Computed values

Task: estimate the r2SCAN meta-GGA result for the potassium copper americium sulfide K<sub>2</sub>Cu<sub>4</sub>Am<sub>4</sub>S<sub>9</sub> [No. 12].
Answer: ω<sub>p</sub> 1.36 eV, square root of the mean-square Fermi velocity 1.88 ×10⁵ m/s, ρ<sub>0λ</sub> product 54.9 ×10⁻¹⁶ Ω m², minimum unscreened plasma frequency 0.83 eV, maximum plasma frequency 1.98 eV and best-axis ρλ 29.0 ×10⁻¹⁶ Ω m²

Q: What does r2SCAN meta-GGA give for Y2HfZrP4 [P2/m]?
A: The ω<sub>p</sub> is 4.93 eV, the square root of the mean-square Fermi velocity is 7.16 ×10⁵ m/s, the ρ<sub>0λ</sub> product is 15.3 ×10⁻¹⁶ Ω m², the minimum unscreened plasma frequency is 4.78 eV, the maximum plasma frequency is 5.07 eV and the best-axis ρλ is 14.6 ×10⁻¹⁶ Ω m².

Q: What does r2SCAN meta-GGA give for the palladium rhodium sulfide PdRh<sub>2</sub>S<sub>4</sub> [No. 227]?
A: The ω<sub>p</sub> is 2.68 eV, the square root of the mean-square Fermi velocity is 2.69 ×10⁵ m/s and the ρ<sub>0λ</sub> product is 21.1 ×10⁻¹⁶ Ω m².

Task: estimate the r2SCAN meta-GGA result for the niobium zinc carbide Nb<sub>4</sub>ZnC<sub>3</sub> [No. 194].
Answer: ω<sub>p</sub> 1.56 eV, square root of the mean-square Fermi velocity 2.86 ×10⁵ m/s, ρ<sub>0λ</sub> product 63.3 ×10⁻¹⁶ Ω m², minimum unscreened plasma frequency 1.08 eV, maximum plasma frequency 1.76 eV and best-axis ρλ 49.2 ×10⁻¹⁶ Ω m²

Task: estimate the r2SCAN meta-GGA result for VWCrMn [F-43m].
Answer: ω<sub>p</sub> 4.85 eV, square root of the mean-square Fermi velocity 5.80 ×10⁵ m/s, ρ<sub>0λ</sub> product 13.2 ×10⁻¹⁶ Ω m² and degree of spin polarization of the current -18 %

Q: What does r2SCAN meta-GGA give for the cesium niobium sulfide CsNb<sub>6</sub>S<sub>8</sub> [No. 147]?
A: The ω<sub>p</sub> is 2.19 eV, the square root of the mean-square Fermi velocity is 5.07 ×10⁵ m/s, the ρ<sub>0λ</sub> product is 52.9 ×10⁻¹⁶ Ω m², the minimum unscreened plasma frequency is 0.51 eV, the maximum plasma frequency is 3.73 eV and the best-axis ρλ is 18.3 ×10⁻¹⁶ Ω m².

Q: What does r2SCAN meta-GGA give for the tungsten iridium nitride W<sub>3</sub>Ir<sub>2</sub>N [No. 213]?
A: The ω<sub>p</sub> is 2.62 eV, the square root of the mean-square Fermi velocity is 2.22 ×10⁵ m/s and the ρ<sub>0λ</sub> product is 17.0 ×10⁻¹⁶ Ω m².

Q: What does r2SCAN meta-GGA give for B8 Ge2 Y5 [No. 127]?
A: The ω<sub>p</sub> is 2.73 eV, the square root of the mean-square Fermi velocity is 3.75 ×10⁵ m/s, the ρ<sub>0λ</sub> product is 27.3 ×10⁻¹⁶ Ω m², the minimum unscreened plasma frequency is 2.42 eV, the maximum plasma frequency is 2.87 eV and the best-axis ρλ is 25.6 ×10⁻¹⁶ Ω m².

Q: What does r2SCAN meta-GGA give for VNiIrGa [I-4m2]?
A: The ω<sub>p</sub> is 2.86 eV, the square root of the mean-square Fermi velocity is 3.72 ×10⁵ m/s, the ρ<sub>0λ</sub> product is 24.1 ×10⁻¹⁶ Ω m², the minimum unscreened plasma frequency is 2.18 eV, the maximum plasma frequency is 3.14 eV and the best-axis ρλ is 20.7 ×10⁻¹⁶ Ω m².

Task: estimate the r2SCAN meta-GGA result for the erbium zinc germanide Er<sub>6</sub>Zn<sub>23</sub>Ge [No. 225].
Answer: ω<sub>p</sub> 3.35 eV, square root of the mean-square Fermi velocity 4.90 ×10⁵ m/s and ρ<sub>0λ</sub> product 24.2 ×10⁻¹⁶ Ω m²

Q: What does r2SCAN meta-GGA give for Ba6Pt2Se [R3]?
A: The ω<sub>p</sub> is 1.37 eV, the square root of the mean-square Fermi velocity is 2.19 ×10⁵ m/s, the ρ<sub>0λ</sub> product is 62.6 ×10⁻¹⁶ Ω m², the minimum unscreened plasma frequency is 1.37 eV, the maximum plasma frequency is 1.39 eV and the best-axis ρλ is 60.6 ×10⁻¹⁶ Ω m².

Task: estimate the r2SCAN meta-GGA result for the strontium zinc silicide Sr<sub>2</sub>Zn<sub>5</sub>Si [No. 63].
Answer: ω<sub>p</sub> 3.18 eV, square root of the mean-square Fermi velocity 3.70 ×10⁵ m/s, ρ<sub>0λ</sub> product 20.1 ×10⁻¹⁶ Ω m², minimum unscreened plasma frequency 2.76 eV, maximum plasma frequency 3.69 eV and best-axis ρλ 15.9 ×10⁻¹⁶ Ω m²

Task: estimate the r2SCAN meta-GGA result for intermetallic LaAgIn<sub>6</sub> [No. 123].
Answer: ω<sub>p</sub> 4.04 eV, square root of the mean-square Fermi velocity 7.67 ×10⁵ m/s, ρ<sub>0λ</sub> product 24.8 ×10⁻¹⁶ Ω m², minimum unscreened plasma frequency 3.15 eV, maximum plasma frequency 4.42 eV and best-axis ρλ 21.4 ×10⁻¹⁶ Ω m²

Task: estimate the r2SCAN meta-GGA result for intermetallic LiPrSn [No. 186].
Answer: ω<sub>p</sub> 1.57 eV, square root of the mean-square Fermi velocity 3.57 ×10⁵ m/s, ρ<sub>0λ</sub> product 77.8 ×10⁻¹⁶ Ω m², minimum unscreened plasma frequency 1.38 eV, maximum plasma frequency 1.66 eV and best-axis ρλ 72.7 ×10⁻¹⁶ Ω m²

Task: estimate the r2SCAN meta-GGA result for intermetallic BaSr<sub>2</sub>CaPt [No. 123].
Answer: ω<sub>p</sub> 2.79 eV, square root of the mean-square Fermi velocity 4.57 ×10⁵ m/s, ρ<sub>0λ</sub> product 30.7 ×10⁻¹⁶ Ω m², minimum unscreened plasma frequency 2.73 eV, maximum plasma frequency 2.92 eV and best-axis ρλ 27.2 ×10⁻¹⁶ Ω m²

Q: What does r2SCAN+rVV10 give for intermetallic Ba<sub>2</sub>Bi [No. 62]?
A: The ω<sub>p</sub> is 0.46 eV, the square root of the mean-square Fermi velocity is 2.19 ×10⁵ m/s, the ρ<sub>0λ</sub> product is 553 ×10⁻¹⁶ Ω m², the minimum unscreened plasma frequency is 0.41 eV, the maximum plasma frequency is 0.50 eV and the best-axis ρλ is 476 ×10⁻¹⁶ Ω m².

Q: What does r2SCAN meta-GGA give for Ge3 Lu5 O1 [No. 140]?
A: The ω<sub>p</sub> is 1.91 eV, the square root of the mean-square Fermi velocity is 2.64 ×10⁵ m/s, the ρ<sub>0λ</sub> product is 42.1 ×10⁻¹⁶ Ω m², the minimum unscreened plasma frequency is 1.32 eV, the maximum plasma frequency is 2.14 eV and the best-axis ρλ is 36.0 ×10⁻¹⁶ Ω m².

Q: What does r2SCAN meta-GGA give for Y2Au3In [Fmmm]?
A: The ω<sub>p</sub> is 4.38 eV, the square root of the mean-square Fermi velocity is 5.73 ×10⁵ m/s, the ρ<sub>0λ</sub> product is 16.2 ×10⁻¹⁶ Ω m², the minimum unscreened plasma frequency is 3.95 eV, the maximum plasma frequency is 4.97 eV and the best-axis ρλ is 12.1 ×10⁻¹⁶ Ω m².

Task: estimate the r2SCAN meta-GGA result for HfPtZn11 [C2/m].
Answer: ω<sub>p</sub> 4.93 eV, square root of the mean-square Fermi velocity 7.20 ×10⁵ m/s, ρ<sub>0λ</sub> product 15.5 ×10⁻¹⁶ Ω m², minimum unscreened plasma frequency 4.34 eV, maximum plasma frequency 5.70 eV and best-axis ρλ 12.0 ×10⁻¹⁶ Ω m²

Task: estimate the r2SCAN+rVV10 result for P1 Sn2 Te1 [No. 166].
Answer: ω<sub>p</sub> 6.15 eV, square root of the mean-square Fermi velocity 8.30 ×10⁵ m/s, ρ<sub>0λ</sub> product 11.9 ×10⁻¹⁶ Ω m², minimum unscreened plasma frequency 5.52 eV, maximum plasma frequency 6.45 eV and best-axis ρλ 10.9 ×10⁻¹⁶ Ω m²

Task: estimate the r2SCAN meta-GGA result for the titanium rhodium germanide Ti<sub>6</sub>Rh<sub>5</sub>Ge [No. 71].
Answer: ω<sub>p</sub> 3.02 eV, square root of the mean-square Fermi velocity 2.71 ×10⁵ m/s, ρ<sub>0λ</sub> product 16.6 ×10⁻¹⁶ Ω m², minimum unscreened plasma frequency 2.35 eV, maximum plasma frequency 3.85 eV and best-axis ρλ 11.6 ×10⁻¹⁶ Ω m²

Q: What does r2SCAN meta-GGA give for the lanthanum aluminum germanide La<sub>5</sub>Al<sub>2</sub>Ge [No. 140]?
A: The ω<sub>p</sub> is 1.93 eV, the square root of the mean-square Fermi velocity is 2.34 ×10⁵ m/s, the ρ<sub>0λ</sub> product is 33.4 ×10⁻¹⁶ Ω m², the minimum unscreened plasma frequency is 1.63 eV, the maximum plasma frequency is 2.42 eV and the best-axis ρλ is 22.9 ×10⁻¹⁶ Ω m².

Q: What does r2SCAN+rVV10 give for BiSb2As [R3m]?
A: The ω<sub>p</sub> is 2.28 eV, the square root of the mean-square Fermi velocity is 6.21 ×10⁵ m/s, the ρ<sub>0λ</sub> product is 61.6 ×10⁻¹⁶ Ω m², the minimum unscreened plasma frequency is 1.93 eV, the maximum plasma frequency is 2.44 eV and the best-axis ρλ is 54.9 ×10⁻¹⁶ Ω m².

Task: estimate the r2SCAN meta-GGA result for intermetallic LaPd<sub>4</sub>In<sub>6</sub> [No. 187].
Answer: ω<sub>p</sub> 4.70 eV, square root of the mean-square Fermi velocity 6.95 ×10⁵ m/s, ρ<sub>0λ</sub> product 16.7 ×10⁻¹⁶ Ω m², minimum unscreened plasma frequency 4.06 eV, maximum plasma frequency 5.76 eV and best-axis ρλ 11.3 ×10⁻¹⁶ Ω m²